{"formula": "Fe3Ir13", "sg": "#38", "xc": "r2SCAN meta-GGA", "C11 [GPa]": 492, "C12 [GPa]": 229, "C13 [GPa]": 223, "C22 [GPa]": 488, "C23 [GPa]": 252, "C33 [GPa]": 495}